formula; space group; case; theory; remark; result; measured
L12-ordered Fe₃Pt; -; -; DFT-r2SCAN; -; "electronic DOS in a window of about ±0.2 eV centered on the Fermi energy 0.951 states/eV per atom; mean carrier speed at the Fermi energy 2.996 10⁵ m/s; spin polarisation near the Fermi level -75.70 %; largest atomic spin magnetic moment 3.103 μB"; ordered moment = 2.7 μB (ordered fcc, for Fe)
Zr₅NiZn₄(101) slab; P4/mmm; 9.6 Å film; DFT-r2SCAN; -; electronic DOS in a window of about ±0.2 eV centered on the Fermi energy 0.831 states/eV per atom; -
Ba₃Sr₂In₄(101̄1) slab; P3̄m1; 18.4 Å film; optPBE-vdW; -; electronic DOS in a window of about ±0.2 eV centered on the Fermi energy 0.794 states/eV per atom; -
MgScZr; P4/nmm; -; DFT-HSE06; -; electronic DOS in a window of about ±0.2 eV centered on the Fermi energy 0.661 states/eV per atom; -
Pd8Al; -; (001) film, about 8 Å thick, with Si for the outermost Al; DFT-r2SCAN; -; electronic DOS in a window of about ±0.2 eV centered on the Fermi energy 1.137 states/eV per atom; -
Sc₃Te₂Se₂; C2/m; -; v2-sregTM; -; electronic DOS in a window of about ±0.2 eV centered on the Fermi energy 0.349 states/eV per atom; -
Y₅PdAl₄; P4/mmm; -; DFT-HSE06; -; electronic DOS in a window of about ±0.2 eV centered on the Fermi energy 0.281 states/eV per atom; -
Pt₈Ni(100) slab; I4/mmm; 4.1 Å film; GAM; -; "electronic DOS in a window of about ±0.2 eV centered on the Fermi energy 2.568 states/eV per atom; spin polarisation near the Fermi level -17.77 %; largest atomic spin magnetic moment 0.868 μB"; -
IrPtSi; F-43m; (110) surface, 6.0 Å film; vdW-DF; doubtful; electronic DOS in a window of about ±0.2 eV centered on the Fermi energy 0.675 states/eV per atom; -
FeIr₅(010) slab; Cm; 5.4 Å film; DFT-r2SCAN; -; "electronic DOS in a window of about ±0.2 eV centered on the Fermi energy 1.240 states/eV per atom; spin polarisation near the Fermi level -2.35 %; largest atomic spin magnetic moment 3.335 μB"; -
NbAu₄; I4/m; -; MS-PBEl; -; electronic DOS in a window of about ±0.2 eV centered on the Fermi energy 0.802 states/eV per atom; -
YTi₂Rh₂; I4/mmm; -; r2SCAN+SOC; -; electronic DOS in a window of about ±0.2 eV centered on the Fermi energy 0.970 states/eV per atom; -
Ca₃PdNi(010) slab; P2₁/m; 6.2 Å film; optPBE-vdW; -; electronic DOS in a window of about ±0.2 eV centered on the Fermi energy 0.450 states/eV per atom; -
Ti₂CO; -; thin (110)-oriented layer, about 8 Å thick, with V for the outermost Ti; DFT-HSE06; -; "electronic DOS in a window of about ±0.2 eV centered on the Fermi energy 0.165 states/eV per atom; spin polarisation near the Fermi level 34.94 %"; -
Sc₃Zr₂Co₂; -; thin (001)-oriented layer, about 15 Å thick (on the ordered crystal's own axes), with Y for the outermost Sc; DFT-HSE06; -; electronic DOS in a window of about ±0.2 eV centered on the Fermi energy 0.882 states/eV per atom; -
TaMo₂C; -; thin (112̄0)-oriented layer, about 8 Å thick (on the ordered crystal's own axes); DFT-r2SCAN; -; electronic DOS in a window of about ±0.2 eV centered on the Fermi energy 0.752 states/eV per atom; -
Pd₇Ag₆(101̄1) slab; R3̄m; 8.8 Å film; DFT-HSE06; -; electronic DOS in a window of about ±0.2 eV centered on the Fermi energy 0.397 states/eV per atom; -
Zr₆Ru₅Pd(001) slab; Immm; 13.8 Å film; HISS; -; electronic DOS in a window of about ±0.2 eV centered on the Fermi energy 0.497 states/eV per atom; -
MgSnP(100) slab; P4/nmm; 8.8 Å film; DFT (LDA); doubtful; electronic DOS in a window of about ±0.2 eV centered on the Fermi energy 0.299 states/eV per atom; -
Au3Sn2Ge2; C2/m; (001) surface, 12.5 Å film; DFT-PBEsol; -; electronic DOS in a window of about ±0.2 eV centered on the Fermi energy 0.456 states/eV per atom; -
HfGeTe(100) slab; P4/nmm; 7.7 Å film; rev-vdW-DF2; -; electronic DOS in a window of about ±0.2 eV centered on the Fermi energy 0.263 states/eV per atom; -
NiFe; -; thin (110)-oriented layer, about 10 Å thick ({110} on the underlying cubic axes), with Mo for the outermost Fe; DFT-PBEsol; -; "electronic DOS in a window of about ±0.2 eV centered on the Fermi energy 1.386 states/eV per atom; spin polarisation near the Fermi level -29.58 %; largest atomic spin magnetic moment 2.504 μB"; -
Hf₂PtSi₂; P4/mbm; -; DFT-r2SCAN; -; electronic DOS in a window of about ±0.2 eV centered on the Fermi energy 0.384 states/eV per atom; -
PdAuCu₃(001) slab; C2/c; 8.7 Å film; DFT-r2SCAN; -; electronic DOS in a window of about ±0.2 eV centered on the Fermi energy 0.291 states/eV per atom; -